[rev-vdW-DF2] adsorbed N2O on Rh(111) with preadsorbed Cl at 6.0 atoms/nm², A = 1.01 nm²: shortest N–Rh bond length between adsorbate and surface = 1.99 Å, d_N–N of the adsorbed species = 1.14 Å, nitrogen–oxygen bond length in the adsorbate = 1.19 Å